| formula | case | theory | remark | onset of the O K-edge absorption (where the cross-section reaches 0.25 Mb) [eV] | centroid of the O K-edge absorption (over 528 to 548 eV) [eV] | peak energy of the O K-edge absorption (1st of 4 peaks) [eV] | peak energy of the O K-edge absorption (2nd of 4 peaks) [eV] | peak energy of the O K-edge absorption (3rd of 4 peaks) [eV] | peak energy of the O K-edge absorption (4th of 4 peaks) [eV] |
|---|---|---|---|---|---|---|---|---|---|
| amorphous InGaZnO₄ with a low mass density of 5.24 g cm⁻³ | O atom (neighbours Ga at 1.79 Å (which has 4 O), Ga at 1.79 Å (4 O); 2.98 Å from the defect) at an O vacancy (charge +2; the missing O was bonded to 2 In and 2 Zn; nearest metals Zn at 2.3 Å, Zn at 3.1 Å, In at 3.1 Å and In at 3.2 Å), 1 eV broadening applied, energy calibrant: measured ZnO peak | r2SCAN with a full core hole | such values missed their lab check; a learned potential made the glass | 531.47 | 538.40 | 535.0 | 537.1 | 541.0 | 543.2 |